Simulation summary

Compound & Space group & Case & Theory & Volume [Å3/atom] \\
\hline
monoclinic Pb$_{3}$GeO$_{8}$ & P2, no. 3 & -1.5% biaxial strain in the (001) plane & DFT-PBEsol & 12 \\